Calculated properties

hydroxylated monoclinic HfO2(-111), with 2.3 terminal OH and 2.3 bridging OH per nm², band of the O-H stretch of hydrogen-bonded OH bonded to two Hf (3 modes per cell) at the reacting site before the step O-H* + TiCl4 → O-TiCl3* + HCl, 1.3 nm² cell
functional: r²SCAN+rVV10
remark: such values missed their lab check in r2SCAN+rVV10
harmonic wavenumber (intensity-weighted mean): 3109 cm-1
harmonic wavenumber with D in place of H: 2268 cm-1

ordered Ga0.75Al0.25P (P-43m, cubic), substitutional palladium on the aluminum site (PdAl), alloy with an ordered atomic arrangement
functional: r2SCAN
Bader charge of the Pd atom (defect charge +2): 0.02 e
Bader charge of the Pd atom (defect charge -2): -0.13 e
Bader charge of the Pd atom (defect charge -3): -0.26 e

amorphous mixed oxide of indium, gallium and zinc in the atomic proportions 2:1:3, O atom (bonded to 1 In and 4 Zn; to 4 Zn without the defect; 3.24 Å from the defect) at interstitial H (charge +1; as a hydroxyl; nearest metals Zn at 2.4 Å, Zn at 2.5 Å, In at 2.5 Å, Ga at 2.7 Å and In at 2.7 Å)
functional: r2SCAN
remark: such values missed their lab check; a learned potential made the glass; includes a lasting rearrangement of the glass; the sign means little, as η is near 1
quadrupole coupling C_Q of ¹⁷O: 2.71 MHz
field-gradient asymmetry η: 0.97

zircon-type ZrSiO4, substitutional phosphorus on the silicon site (PSi), total spin moment of 1 μB in the -2 charge state and 0 μB in the -3 charge state, with a metastable structure in the -3 charge state
functional: HISS
remark: one charge is never the lowest (negative U); this method missed its lab check
transition level above valence band (-2/-3): 6.99 eV
transition level below conduction band (-2/-3): 0.43 eV

Ga vacancy with added H near the interface of amorphous SiO2 on β-Ga2O3(-201), β-Ga2O3, 2.5 Å from interface 1
functional: r2SCAN
remark: one site in one model; a metastable level in HSE06; the same calculation in HSE06 missed its lab check
transition level above valence band of β-Ga2O3 (-1/-2): 0.98 eV

a single W adatom on Cu(100) with Co in a quarter of its top layer
functional: RPBE
remark: the same calculation in r2SCAN+rVV10 missed its lab check on metal adatoms; the adatom is metastable, as it's lower once it enters or rearranges the surface; functionals disagree on its spin; the added element's arrangement is assumed
adsorption energy from the free atom (negative if bound): -4.087 eV

the aqueous conversion of [Ca(C2HO4)(H2O)6]⁺ (dodecahedral, singlet, ligand bound by 2 carboxyl O, protonated at carboxyl O) to [Ca(C2HO4)(H2O)5]⁺ (pentagonal bipyramidal, singlet, ligand bound by 2 carboxyl O, protonated at carboxyl O), balanced by liquid water; ligand, in any protonation state: oxalate
functional: ωB97M-V/SMD//B3LYP-D4 with no outer waters
remark: not checked against measurements
standard Gibbs energy change at 25 °C: -0.8 kJ/mol

SiO2 cluster model Si(OH)2F-OSiH3 in the intermediate state of its Si–O bond-breaking reaction with F⁻ in water, 2 further explicit waters, etchant at 1 mol/L, associative path; at this point: adduct
functional: B3LYP-D4/C-PCM
Si-O distance (bond to the leaving group): 1.668 Å